1. TaNbN2 [P-6]: DFT (r2SCAN) (remark: doubtful: it includes the strain energy of another functional's geometry) energy relative to the P-62m order -1.979 meV/atom